First-principles data

Al3In (I4/mmm), Cd substituting for Al (site 2 of 2), 1 in 24 by GGA-PBE -> D(E) averaged from about 0.4 eV below to about 0.4 eV above EF 0.420 states/eV per atom
ordered In₁.₅Al₀.₅BSb₃ (P2, No. 3), Si-for-Sb substitution (next to 1 B), substituted fraction x = 1/12 by r2SCAN meta-GGA (remark: doubtful) -> D(E) averaged from about 0.4 eV below to about 0.4 eV above EF 0.163 states/eV per atom
Ti₂CN (R3̄m, No. 166) by vdW-DF2 -> D(E) averaged from about 0.4 eV below to about 0.4 eV above EF 0.333 states/eV per atom
L12-ordered NiPt₃, Zn-for-Pt substitution, doped with 16.7% zinc by GGA-PBEsol -> D(E) averaged from about 0.4 eV below to about 0.4 eV above EF 1.070 states/eV per atom, spin polarisation of the electronic states near the Fermi level -23.37 %, largest single-site spin moment (m_max) 0.622 Bohr magnetons
CsCl-type LiHg (Pm3̄m, No. 221), neutral H at an interstitial site, simulation box of 32 atoms by r2SCAN meta-GGA -> D(E) averaged from about 0.4 eV below to about 0.4 eV above EF 0.287 states/eV per atom
Ti₂Rh₃Co₃ (P4̄m2, No. 115) by GGA-PBE -> D(E) averaged from about 0.4 eV below to about 0.4 eV above EF 1.188 states/eV per atom, spin polarisation of the electronic states near the Fermi level -17.23 %, largest single-site spin moment (m_max) 0.702 Bohr magnetons
Hf₄CN₃ (Cmmm, No. 65), B-for-N substitution (site 1 of 2), doped with 8.33% boron by r2SCAN meta-GGA -> D(E) averaged from about 0.4 eV below to about 0.4 eV above EF 0.225 states/eV per atom
Hf3ZrN4 (I4/mmm), neutral C interstitial, 32-atom cell by DFT-LDA -> D(E) averaged from about 0.4 eV below to about 0.4 eV above EF 0.287 states/eV per atom
WMoSi4 (Fddd), Cr substituting for Mo, 1 in 4 by vdW-DF-cx -> D(E) averaged from about 0.4 eV below to about 0.4 eV above EF 0.132 states/eV per atom
BAlSb₂ (R3m, No. 160), Ge-for-B substitution, substituted fraction x = 1/7 by WC -> D(E) averaged from about 0.4 eV below to about 0.4 eV above EF 0.127 states/eV per atom
SrPd₂As₂ (I4/mmm, No. 139), neutral Sr vacancy defect, simulation box of 25 atoms by GGA-PBEsol -> D(E) averaged from about 0.4 eV below to about 0.4 eV above EF 0.511 states/eV per atom
In₂GaP₂Bi (P3m1, No. 156), Si-for-Bi substitution, substituted fraction x = 1/4 by GGA-PBEsol -> D(E) averaged from about 0.4 eV below to about 0.4 eV above EF 0.108 states/eV per atom